Calculated properties

F2 adsorption complex on clean Ir(111), coverage 0.98 per nm², reacted: split into 2 × F (on Ir), 1 F-F bond opened
functional: r2SCAN+rVV10
shortest F_ads–Ir_surf bond distance: 1.93 Å